{"compound": "gas-phase SiH2I2···Al(CH3)2Cl adduct formed prior to ligand exchange to SiHClI2 and AlH(CH3)2", "system": "total electron spin 0", "method": "PW6B95-D3(BJ)//ωB97X-D3(BJ)", "remark": "not checked against measurements", "enthalpy minus the summed enthalpies of the isolated reactants, all at 298 K [kJ/mol]": -35.5}
{"compound": "gaseous ZnMe(tBu)", "system": "name: (tert-butyl)(methyl)zinc", "method": "G0W0@ωB97X-D3(BJ)//ωB97X-D3(BJ)", "IE of occupied level 1, numbered from the top with degenerate levels merged [eV]": 8.5}
{"compound": "zinc-blende gallium phosphide", "system": "point defect Sn_P, charge +1, spin 1, about C3v symmetry, nucleus: Sn with 4 Ga at 2.53 to 2.65 Å, part of the defect and with the most spin", "method": "PBEsol on HSE06 geometries", "remark": "the ground state is unsure; the isotropic part lacks core polarization", "a_iso(¹¹⁹Sn) [MHz]": 65.9, "anisotropic part (A∥ − a)/2 of the ¹¹⁹Sn hyperfine interaction [MHz]": 121}
{"compound": "an N dangling bond (backed by two Si) with O in place of the N near the interface of Si2N2O on Si(001)", "system": "0.4 Å into the amorphous Si2N2O from interface 1", "method": "HSE06", "remark": "one site in one model", "net magnetic moment (spin only) in charge state +2 [Bohr magnetons]": 0.00, "shortest bond distance from the O atom, to a neighbouring Si, charge state +2 [Å]": 1.616, "IAO partial charge on O (charge state +2) [e]": -0.87}
{"compound": "surface reaction Al(CH2CHCH2)(C2H5)_ads → Al(C2H5)_ads + CH2CHCH2_ads on NiAl(100), Al termination", "method": "rev-vdW-DF2", "remark": "this method missed its lab check", "activation barrier relative to the adsorbed reactant [eV]": 0.15}
{"compound": "amorphous ternary oxide containing indium and zinc in a mole ratio of 1 to 5", "system": "O atom (neighbours Zn at 2.00 Å (which has 4 O), Zn at 2.00 Å (4 O), Zn at 2.06 Å (4 O), Zn at 2.08 Å (3 O), Zn at 2.20 Å (4 O); 4.05 Å from the defect) at an O vacancy holding one H (charge 0; as H on metal; the missing O was bonded to 1 In and 3 Zn; nearest metals Zn at 1.7 Å, Zn at 2.0 Å, Zn at 2.2 Å, In at 2.7 Å and Zn at 3.2 Å)", "method": "LAK on r2SCAN geometries", "remark": "a learned potential made the glass", "spin-up minus spin-down s-electron count in the atomic PAW sphere [electrons]": 0.005, "spin-up minus spin-down p occupancy of the atom's PAW sphere [electrons]": 0.082}
{"compound": "reaction Ir(C2H4)2(acac)* → Ir(CH3C(O)CC(CH3)O)(C2H4)2* + H* on Ir(111) precovered with 5.6 CO per nm²", "system": "1.61 nm² cell, acac: acetylacetonate", "method": "harmonic transition-state theory on r2SCAN+rVV10//rev-vdW-DF2", "remark": "the same calculation in rev-vdW-DF2 missed its lab check on clean surfaces' barriers; the barrier may be too high, as the path starts above the reactants' lowest state; may be too fast, as any rise to the separated fragments isn't counted", "log10 of the forward rate coefficient in s⁻¹ at 200 °C": 5.5, "log10 of the forward rate coefficient in s⁻¹ at 300 °C": 6.7, "log10 of the forward rate coefficient in s⁻¹ at 400 °C": 7.6, "log10 of the reactive sticking coefficient at 300 °C, neglecting site blocking by the layer": 0.0}
{"compound": "CoAl", "space_group": "Pm-3m", "system": "under a constant hydrostatic pressure of 8 GPa, in tension along [111], other stresses relaxed, stress and strain counted from the hydrostatic state", "method": "r2SCAN", "remark": "run without spin, though a magnetic state lies lower at the highest stress", "volume strain ε_V in tension at ε = 30% [%]": 15.6, "volume strain ε_V in tension at ε = 32.5% [%]": 16.6}
{"compound": "4H-silicon carbide", "system": "point defect K_Si, 4H structure, k site of the Si sublattice, defect charge +1, 2 unpaired spins, 1E20 defects/cm3, scattering by free electrons and holes omitted, mean over crystal directions", "method": "r2SCAN + T-matrix and Boltzmann transport", "remark": "this method missed its lab check on dopants that give free carriers; the defect's scattering is probably a little low; leaves out scattering by the defect's spin or reorientation", "lattice thermal conductivity at 300 K with a boundary scattering length of 20 nm [W/(m K)]": 23.8, "lattice thermal conductivity at 300 K with a boundary scattering length of 100 nm [W/(m K)]": 48.5, "lattice thermal conductivity at 300 K with a boundary scattering length of 1000 nm [W/(m K)]": 79.9}
{"compound": "HF* decomposition to F* + H* on Si-terminated HfSi(210) (axis convention b < c < a)", "method": "rev-vdW-DF2", "remark": "not checked against measurements", "reaction energy for separately adsorbed reactants and products [eV]": -1.36}
{"compound": "Si_Ga near the SiO2/GaN heterointerface on the polar faces", "system": "3.3 Å inside GaN from its Ga-polar (0001) interface with SiO2 (interface 1), bonded to 4 N", "method": "TASK", "remark": "one site in one model; shallow levels aren't counted", "preferred charge state in the p-type limit (Fermi level at the GaN VBM) [e]": 1, "favored charge state under n-type-limit conditions, E_F = E_C of GaN [e]": 0.00}
{"compound": "zincite (zinc oxide)", "system": "In_Zn-V_O complex, N↑ − N↓ equivalent to 0 μB at q = +3 and 1 μB at q = +2, higher-lying local minimum at q = +2", "method": "HISS", "remark": "one charge is never the lowest (negative U); the pair isn't bound at some charges; one vibration describes it poorly; such barriers missed their lab check, and real ones can be far lower", "classical hole capture barrier at charge +2 from the configuration coordinate diagram [eV]": 0.00}
{"compound": "substitutional F at the O site in amorphous Ga2O3", "system": "O site, first coordination shell in the undefected structure: 3 Ga at 1.83, 1.90, 1.93 Å", "method": "HISS", "remark": "a learned potential made the glass; not checked against measurements; one site in one model", "Fermi level, counted upwards from the conduction band minimum, at which the ion takes two electrons and parts into a neutral O vacancy and a distant ion (charge +1) [eV]": -0.63}
{"compound": "silicon nitride Si-N scission by OH⁻ with N(CH3)4⁺ (aqueous, cluster model Si(NH2)F2-N(SiH3)2)", "system": "associative route in 1 M pre-associated etchant with 3 extra explicit solvent waters", "method": "r2SCAN-D4/SMD//B3LYP-D4", "remark": "this method missed its lab check; the change with temperature is unreliable; ωB97M-V's Si-N barriers are far below those from measured etch rates", "per-bond log10 TST rate (rate in s⁻¹) for 1 M preassociated etchant at T = 80 °C": 4.1}
{"compound": "reaction Ru(EtCp)(dmpd)* → Ru(EtCp)* + dmpd* on Ru(10-15) precovered with 1.2 (EtCp) per nm²", "system": "1.69 nm² cell, dmpd: 2,4-dimethylpentadienyl", "method": "harmonic transition-state theory on r2SCAN+rVV10//rev-vdW-DF2", "remark": "the same calculation in rev-vdW-DF2 missed its lab check on clean surfaces' barriers; may be too fast, as any rise to the separated fragments isn't counted", "log10 of the forward rate coefficient in s⁻¹ at 200 °C": 11.3, "log10 of the forward rate coefficient in s⁻¹ at 300 °C": 11.5, "log10 of the forward rate coefficient in s⁻¹ at 400 °C": 11.7, "log10 of the reactive sticking coefficient at 300 °C, neglecting site blocking by the layer": 0.0}
{"compound": "clean a-Al2O3 slab", "system": "surface Al atom (bonded to 4 O; 2.4 Å below the adsorbate-free surface's top heavy atom) beside reacted ZrCl4 (split into Cl3Zr (on Al and O) and Cl (on Al)), areal coverage of 0.90 per square nanometer", "method": "r2SCAN ΔSCF on r2SCAN+rVV10 geometries", "remark": "its lab check passed, but had no case like this; one small patch, and a learned potential made the glass; other products may be lower", "Al 2p3/2 core-level shift with respect to the substrate line [eV]": 0.42, "Al 2p3/2 core-level shift excluding final-state screening, relative to the same line of the substrate [eV]": 0.38, "final-state relaxation term in BE(Al 2p3/2) − BE(substrate Al 2p3/2) [eV]": 0.04}
{"compound": "β-silicon nitride", "system": "O_N-H_i complex, N site type: 3 × Si at mean 1.73 Å, spin polarization 1 μB at q = -1 and 0 μB at q = -2, metastable minimum used for q = -2", "method": "r2SCAN", "remark": "one charge is never the lowest (negative U); the pair isn't bound at some charges; from an extrapolated curve; such values missed their lab check", "energy released on relaxing charge state -2 from the equilibrium geometry of charge state -1 to its own [eV]": 1.55, "HR factor, q = -2, starting at the q = -1 geometry": 27}
{"compound": "amorphous HfO2 with 6.7 F per nm²", "system": "surface Hf atom (bonded to 5 O and F, and to F of the adsorbate; 3.1 Å below the adsorbate-free surface's top heavy atom) beside intact adsorbed BF3, coverage 0.84 per nm²", "method": "r2SCAN ΔSCF on r2SCAN+rVV10 geometries", "remark": "its lab check passed, but had no case like this; one small patch, and a learned potential made the glass; the surface is metastable, as it has a lower form; its calibration, in a metal, may not carry over; less sure for a transition metal in a compound", "Hf 4f7/2 BE (vs. E_vac of the adsorbate-free surface, one-point calibration to experiment) [eV]": 22.79}
{"compound": "the reaction SiH3Cl* → SiH2Cl* + H* on Si-terminated PtSi(011) (axes b < a < c) precovered with 6.3 Cl per nm²", "system": "1.58 nm² cell", "method": "optB88-vdW//rev-vdW-DF2", "remark": "not checked against measurements; the surface itself rearranges", "reaction energy for separately adsorbed reactants and products [eV]": 0.03}
{"compound": "gaseous SiCl3(NEt2)", "system": "name: trichloro(diethylamino)silane", "method": "G0W0@ωB97X-D3(BJ)//ωB97X-D3(BJ)", "IE of occupied level 1, numbered from the top with degenerate levels merged [eV]": 9.2, "IE of occupied level 2, numbered from the top with degenerate levels merged [eV]": 11.6, "IE of occupied level 3, numbered from the top with degenerate levels merged [eV]": 11.9, "IE of occupied level 4, numbered from the top with degenerate levels merged [eV]": 12.1, "IE of occupied level 5, numbered from the top with degenerate levels merged [eV]": 12.7, "IE of occupied level 6, numbered from the top with degenerate levels merged [eV]": 12.8}
{"compound": "the reaction MoH2(EtCp)2* → MoH(EtCp)2* + H* on Mo(110) precovered with 9.1 O per nm²", "system": "1.75 nm² cell", "method": "r2SCAN+rVV10//rev-vdW-DF2", "remark": "the same calculation in rev-vdW-DF2 missed its lab check on clean surfaces' barriers; an adsorbate's ring lies on the surface, and has nearly left its metal", "activation barrier relative to the adsorbed reactant [eV]": 0.26}
{"compound": "amorphous ternary oxide containing gallium and zinc in a mole ratio of 1 to 2", "system": "Ga atom (with a share of the trapped electrons; neighbours O at 1.86, 1.93 and 2.00 Å; nearest metal Zn at 2.60 Å; 1.72 Å from the defect) at an O vacancy (charge 0; the missing O was bonded to 1 Ga and 3 Zn; nearest metals Zn at 1.5 Å, Ga at 1.7 Å, Zn at 2.2 Å, Zn at 2.2 Å and Zn at 3.3 Å)", "method": "r2SCAN", "remark": "a learned potential made the glass", "change in s-orbital occupation in the atomic sphere relative to the same atom in the defect-free structure": 0.09}
{"compound": "amorphous Ga-Zn oxide (Ga:Zn = 1:1)", "system": "H atom (neighbours Zn at 1.59 Å (which has 3 O), Zn at 1.79 Å (4 O); nearest O at 2.40 and 2.75 Å) at interstitial H (charge -1; as H on metal; nearest metals Zn at 1.6 Å, Zn at 1.8 Å, Ga at 3.1 Å, Ga at 3.1 Å and Zn at 3.3 Å)", "method": "r2SCAN", "remark": "such values missed their lab check, which had only other elements; a learned potential made the glass; usually not the lowest form at this charge", "²H C_Q [MHz]": 0.062, "asymmetry parameter η of the electric field gradient tensor": 0.47}
{"compound": "amorphous ternary oxide containing indium and gallium in a mole ratio of 2 to 1", "system": "Ga atom (bonded to 4 O; 2.82 Å from the defect) at interstitial H (charge -1; as a hydroxyl; nearest metals In at 2.5 Å, In at 2.6 Å, In at 2.7 Å, Ga at 2.8 Å and Ga at 3.1 Å)", "method": "HSE06 on r2SCAN geometries", "remark": "such values missed their lab check; a learned potential made the glass; metals trap two of the electrons, and in HSE06 such forms are almost never as stable as charge +1; includes a lasting rearrangement of the glass; the sign means little, as η is near 1", "⁷¹Ga QCC (C_Q) [MHz]": 18.4}
{"compound": "amorphous indium gallium zinc oxide (In:Ga:Zn = 3:2:1 in atomic ratio) with interstitial oxygen", "system": "site where it relaxes to a peroxide ion at charge 0, O bonded to In (2.28, 2.43, 2.49 Å) and its partner O bonded to In (2.14, 2.20, 2.43 Å)", "method": "HSE06 (relaxed in HSE06)", "remark": "a learned potential made the glass; not checked against measurements, and a related check on crystals missed; one site in one model; a lower form of another sort isn't counted", "(0/−1) acceptor level below the conduction band [eV]": 1.07, "(−1/−2) double acceptor level below the conduction band [eV]": 1.73, "acceptor ionization energy (0/−1) [eV]": 1.42, "(−1/−2) double acceptor level above the valence band [eV]": 0.76}
{"compound": "2H-tungsten diselenide", "space_group": "No. 194", "system": "N_Se-Nb_W complex, 2H polytype, at the measured lattice, charge 0, atom: N with 2 W at 1.99 Å and 1 Nb at 2.02 Å, part of the defect", "method": "r2SCAN", "QTAIM atomic charge of N in the ground state [e]": -1.24}
{"compound": "(O2)_i in a-InGaO (In:Ga = 1:1)", "system": "sites beside voids, averaged", "method": "HSE06 (relaxed in HSE06)", "remark": "a learned potential made the glass; not checked against measurements; only 4 of 8 sites gave a value; it may sooner change its charge at most sites; a lower hop is often missed; one hop doesn't show how mobile it is; the sites that gave a value needn't be typical", "lowest activation barrier ΔE‡ for single-step O2 migration (charge 0) [eV]": 2.55}
{"compound": "amorphous ternary oxide containing gallium and zinc in a mole ratio of 2 to 1", "system": "O atom (bonded to 1 Ga and 2 Zn; 3.71 Å from the defect) at interstitial H (charge +1; as a hydroxyl; nearest metals Ga at 2.3 Å, Zn at 2.5 Å, Zn at 2.5 Å, Ga at 2.9 Å and Ga at 3.1 Å)", "method": "r2SCAN", "remark": "such values missed their lab check; a learned potential made the glass", "NQCC C_Q for ¹⁷O [MHz]": 4.46, "asymmetry parameter η of the electric field gradient tensor": 0.44}
{"compound": "CH3NHCH2CH2N(CH3)CH3 surface species on a Ni2Al3(10-11) slab with aluminum termination", "method": "rev-vdW-DF2", "remark": "this method missed its lab check on binding energies", "harmonic-oscillator adsorption free energy at 10 Pa, 200 °C [eV]": -0.31, "harmonic-oscillator adsorption free energy at 10 Pa, 300 °C [eV]": 0.01, "harmonic-oscillator adsorption free energy at 10 Pa, 400 °C [eV]": 0.32}
{"compound": "monolayer AgGaP2S6 in the CuInP2S6 structure", "system": "zero-polarization structure, full cell relaxation", "method": "LDA", "remark": "not checked against measurements; it has no polar well", "energy difference ΔE vs. the polar structure [meV per 10-atom cell]": 0.0}
{"compound": "amorphous ternary oxide containing gallium and zinc in a mole ratio of 5 to 1", "system": "Ga atom (bonded to 5 O; to 4 O without the defect; 2.71 Å from the defect) at interstitial H (charge -1; as a hydroxyl; nearest metals Zn at 2.3 Å, Ga at 2.3 Å, Ga at 2.4 Å, Ga at 2.7 Å and Ga at 3.0 Å)", "method": "r2SCAN", "remark": "such values missed their lab check; a learned potential made the glass; metals trap two of the electrons; includes a lasting rearrangement of the glass", "⁷¹Ga QCC (C_Q) [MHz]": -21.5, "asymmetry parameter η of the electric field gradient tensor": 0.48}
{"compound": "isolated slab with 6 metal-atom layers built from bulk ferroelectric Pca21 ZrO2 in the (001) orientation", "system": "polar axis along c, 1×2 supercell, positive face with 2 added OH⁻ and negative face with 2 added H⁺, 1 substitutional Hf on Zr per 53 Å² cell, dopants in the middle layers", "method": "r2SCAN+rVV10", "remark": "not checked against measurements; sensitive to the arrangement of H; its sign can depend on which middle layer the dopants took", "change in E_vac(positive polar face) − E_vac(negative polar face) due to doping [eV]": 0.01}